Computed values

At the PBEsol on HSE06 geometries level, a H$_{\mathrm{i}}$-Zn$_{\mathrm{Al}}$ pair in wurtzite aluminum nitride (charge +1, spin 1/2, about Cs symmetry, nucleus: Al with 4 N at 1.88 to 1.90 Å, 4.94 Å from the atom with the most spin, mean of 2 alike) shows a ²⁷Al quadrupolar coupling constant of -1.78 MHz and a spin density integrated over the atom's Voronoi cell of 0.006 electrons.

At the r2SCAN+rVV10 level, the etch step H(g) → H (on the site's neighbour Si), with the surface's Ge-Si parted (the first reaction of H• near the Ge-Si back bond of (*Si)2(*SiCl)GeCl) on Si0.5Ge0.5(100)-(2×1), with one Cl on each dimer atom (near the site: one Si that starts bonded to Si at 2.34, Ge at 2.39, Ge at 2.40 and Ge at 2.40 Å, 1.22 nm² cell) (remark: this method missed its lab check on barriers; another bond may react more easily; one random arrangement of the alloy; semilocal DFT tends to lower or remove radicals' barriers; the saddle may be that of another motion) shows an activation energy from the adsorbed state of 0.01 eV, a transition state energy E$_{TS}$ referenced to the free reactants of -0.07 eV, a reverse barrier of 1.14 eV and an overall activation energy (maximum energy increase from any state to any subsequent state) of 0.01 eV.

According to DFT (r2SCAN), (101) cleavage of platinum silicide (Pnma, no. 62) (MnP-type structure, axes b < a < c, cut between atomic planes 0.78 Å apart, with Si outermost on both sides) (remark: in r2SCAN the structure is unstable, or nearly so, even before it's strained) has a dangling-bond density of the as-cut surface of 40.6 per nm².

According to rev-vdW-DF2, an ordered monolayer of the silanetriol C11H26O3Si (O-H* + R-Si(OH)3 → O-Si(OH)2R* + H2O, R = undecyl) on 4H-SiC(0001) with one OH on every top-layer Si atom (remark: this kind of calculation missed its lab check; on the hexagonally stacked one of this polytype's two terraces; the silanes aren't cross-linked) has a grafting density σ with minimum energy per molecule (σ = 3.49, 4.07 or 4.88) of 3.49 molecules/nm².